First-principles data

| Formula | Case | Functional | Remark | Shortest Sn-Cu distance [Å] | Shortest Sn-Al distance [Å] | Bader charge of the Sn solute [e] | Expansion normal to the boundary, relative to the clean one [Å] |
|---|---|---|---|---|---|---|---|
| Sn substituting for Cu at the Σ5 (310)[001] symmetric tilt grain boundary in θ-CuAl2 | 1.1 solute atoms per nm² | r²SCAN | may include another fault beside the boundary | 2.44 | 2.70 | -0.98 | 0.12 |